Compound & Symmetry & Case & Method & Result \\
\hline
rhombohedral NiCdF₆ & R3̄ & neutral nickel vacancy, 32-atom supercell, referenced to the pure elements & PBEsol & defect formation energy 10.02 eV \\
Föppl-structure LiO & - & substitutional chromium on the lithium site (site 1 of 2), 1 in every 36 substituted & PBEsol & net spin moment of the cell 1 μB; largest spin moment on one atom 0.972 μB \\